Simulation summary

HSE06 predicts that V_Ga near the interface of pseudomorphic Al₀.₂₅Ga₀.₇₅N on GaN(0001) (4.2 Å into the GaN from interface 2, the N face, (000-1), of GaN against Al0.25Ga0.75N, at a site bonded to 4 N) (remark: one site in one model; this method missed its lab check) has an isotropic HFCC (14N) of the atom with the largest spin population, charge state -1 of 18.9 MHz.
HSE06 gives N_O + H near the interface of amorphous SiO₂ on amorphous InGaZnO₄ (1.1 Å into the amorphous InGaZnO4 from interface 2) (remark: one site in one model; this method missed its lab check) an isotropic HFCC (14N) of the atom with the largest spin population, charge state +1 of 31.4 MHz.
HSE06 gives V_Ga near the interface of pseudomorphic Al₀.₅Ga₀.₅N on GaN(0001) (1.0 Å into the GaN from interface 1, the Ga face, (0001), of GaN against Al0.5Ga0.5N, at a site bonded to 4 N) (remark: one site in one model; this method missed its lab check) an isotropic HFCC (14N) of the atom with the largest spin population, charge state -2 of 38.2 MHz.
HSE06 gives the N_O substitutional defect near the Al₂O₃/GaN(0001) interface (1.1 Å into the amorphous Al2O3 from interface 1, the Ga face, (0001), of GaN against Al2O3, at a site bonded to 2 Al + 1 Ga) (remark: one site in one model; this method missed its lab check) an isotropic HFCC (14N) of the atom with the largest spin population, charge state +3 of 27.0 MHz.
HSE06 gives N_O near the interface of the SiO₂-capped polar faces of GaN (1.2 Å into the amorphous SiO2 from interface 2, the N face, (000-1), of GaN against SiO2, at a site bonded to 2 Si) (remark: one site in one model; this method missed its lab check) an isotropic HFCC (14N) of the atom with the largest spin population, charge state +2 of 31.2 MHz.
HSE06 gives V_O plus 2 N replacing 2 neighboring O, near the a-HfO₂/a-In₂O₃ heterointerface (1.3 Å into the amorphous In2O3 from interface 1) (remark: one site in one model; the defect moves or rebonds away from this site; this method missed its lab check) an isotropic HFCC (14N) of the atom with the largest spin population, charge state +5 of 49.7 MHz.
HSE06 predicts that V_Ga near the Al₂SiO₅/GaN(0001) interface (6.1 Å into the GaN from interface 1, the Ga face, (0001), of GaN against Al2SiO5, at a site bonded to 4 N) (remark: one site in one model; this method missed its lab check) has an isotropic HFCC (14N) of the atom with the largest spin population, charge state 0 of 12.8 MHz.
HSE06 predicts that an Al vacancy close to the SiO₂/Al₀.₂₅Ga₀.₇₅N interface for the two polar orientations of Al₀.₂₅Ga₀.₇₅N (3.1 Å into the Al0.25Ga0.75N from interface 1, the metal face, (0001), of Al0.25Ga0.75N against SiO2, at a site bonded to 4 N) (remark: one site in one model; this method missed its lab check) has an isotropic HFCC (14N) of the atom with the largest spin population, charge state 0 of 10.4 MHz.
HSE06 gives O vacancy with added N near the amorphous HfO₂/amorphous SiO₂ interface (2.7 Å into the amorphous HfO2 from interface 1) (remark: one site in one model; the defect moves or rebonds away from this site; this method missed its lab check) an isotropic HFCC (14N) of the atom with the largest spin population, charge state +4 of 47.0 MHz.
HSE06 gives O vacancy with added N near the amorphous Al₂O₃/amorphous InGaZn₄O₇ interface (1.0 Å into the amorphous InGaZn4O7 from interface 1) (remark: one site in one model; this method missed its lab check) an isotropic HFCC (14N) of the atom with the largest spin population, charge state +4 of 42.5 MHz.
HSE06 predicts that Ga on Al's site near the interface of Al2O3 on Al0.25Ga0.75N(0001) (0.9 Å into the amorphous Al2O3 from interface 2, the N face, (000-1), of Al0.25Ga0.75N against Al2O3, at a site bonded to 1 N + 3 O) (remark: one site in one model; this method missed its lab check) has an isotropic HFCC (14N) of the atom with the largest spin population, charge state +1 of 28.8 MHz.